Computed values

Q: What does DFT-PBEsol give for a MoPt2-type VNi<sub>2</sub>(1 1 0) slab (4.1 Å film)?
A: The E<sub>surf</sub> is 2.4 J m-2.

Q: What does PBE+D3(BJ) give for an orthorhombic ordered Sn<sub>0.5</sub>Si<sub>0.5</sub>O<sub>2</sub>(0 1 0) slab (Cmmm) (12.9 Å film) (remark: doubtful: it includes the strain energy of another functional's geometry)?
A: The E<sub>surf</sub> is 1.4 J m-2.

Task: estimate the r2SCAN+rVV10 result for a sheet of C (Fmmm) (1 layer).
Answer: mean NN distance 1.419 angstrom, distance between the outermost atomic planes 0.000 angstrom and a 2.458 angstrom

Q: What does PW91 give for a tetragonal NbGeSb(1 0 0) slab (P4/nmm) (9.2 Å film)?
A: The density of states within about 0.2 eV of the Fermi energy is 0.669 states/eV per atom.

Task: estimate the hybrid DFT (HSE06) result for rhombohedral ordered MgTe<sub>0.5</sub>Se<sub>0.5</sub> (R-3m).
Answer: computed band gap 1.2 eV

Task: estimate the PW91 result for an orthorhombic TiSi(0 1 0) slab (Cmmm) (10.3 Å film).
Answer: density of states within about 0.2 eV of the Fermi energy 0.709 states/eV per atom

Q: What does DFT-PBEsol give for a sheet of Sb2Se3?
A: The ionization potential (IP) is 5.4 eV.

Task: estimate the PET-OMat-S (machine-learned potential) result for a neutral C-on-N antisite in HfNbCN (R3m) (28-atom cell, from the pure elements).
Answer: defect formation enthalpy ΔH<sub>f</sub> 1.3 eV